Simulation summary

Compound; Case; Functional; Remark; Result
clean α-quartz SiO2(0001) with siloxane-bridge termination; "etch step (*O)SiF3 + H2O(g) → *OH + SiF3(OH)(g) (H2O breaking the last Si-O back bond; once the site has reacted with 3 HF), 1.44 nm² cell"; r2SCAN+rVV10; -; "change in the cell's outward dipole (at the transition state, from the surface before the step) -0.03 e Å; change in the cell's outward dipole (after the step, with any gaseous product gone, from the surface before the step) 0.16 e Å"
monoclinic HfO2(001) after fluorination, with 7.6 F atoms/nm² in bridge sites; "C atom (in C5HF6O2; bonded to O and 2 C; one of 2 alike) of reacted hexafluoroacetylacetone (enol) (split into C5HF6O2 (on Hf) and H (on O)), coverage 0.95 per nm²"; r2SCAN ΔSCF on r2SCAN+rVV10 geometries; "its lab check passed, but had no case like this; one of several forms of this termination; the surface is metastable, as it has a lower form; other products may be lower; less sure, as electrons probably drifted into a level that the hole pulls down"; core-level C 1s binding energy (from the vacuum level of the adsorbate-free surface, calibrated to one measured line) 293.31 eV